1. Mo16AgAu in C2/m: HSE D(E) averaged from about 0.4 eV below to about 0.4 eV above EF 0.658 states/eV per atom
2. CoIn3 in P4_2/mnm, -0.8% isotropic strain within the (100) plane: GGA-PBEsol D(E) averaged from about 0.4 eV below to about 0.4 eV above EF 0.419 states/eV per atom, elastic strain energy 1.339 meV atom⁻¹, average of the two in-plane principal stresses (tension taken as positive) -1.327 GPa
3. NiVO4 in C2/m, uniaxially strained by +3% along [010], zero transverse strain: GGA-PBEsol D(E) averaged from about 0.4 eV below to about 0.4 eV above EF 0.382 states/eV per atom, spin polarisation in the vicinity of the Fermi level 17.33 %, largest local spin magnetic moment μ_spin 0.229 Bohr magnetons
4. Zr4S6SeTe in P3m1, on the lattice of Pt4S6SeTe: r2SCAN+rVV10 D(E) averaged from about 0.4 eV below to about 0.4 eV above EF 0.210 states/eV per atom
5. InBi4Se7 in P-3m1: HISS+SOC (remark: doubtful: the average over energy may be far from the value at the Fermi level itself, and can even change the other way) D(E) averaged from about 0.4 eV below to about 0.4 eV above EF 0.269 states/eV per atom
6. Ca2Co2Cu in Immm, uud state: AM05 D(E) averaged from about 0.4 eV below to about 0.4 eV above EF 1.034 states/eV per atom, spin polarisation in the vicinity of the Fermi level -15.19 %, largest local spin magnetic moment μ_spin 1.071 Bohr magnetons, energy referenced to the solution from a parallel initial spin alignment -6.050 meV per Co atom
7. Ni4AgPdSn8 in C2/m: DFT-LDA D(E) averaged from about 0.4 eV below to about 0.4 eV above EF 0.384 states/eV per atom
8. VAu3 in Pm-3m, ↑↑ spin arrangement: PBEsol+SOC D(E) averaged from about 0.4 eV below to about 0.4 eV above EF 1.005 states/eV per atom, largest local spin magnetic moment μ_spin 2.454 Bohr magnetons, largest absolute orbital contribution to an atom's magnetic moment 0.054 Bohr magnetons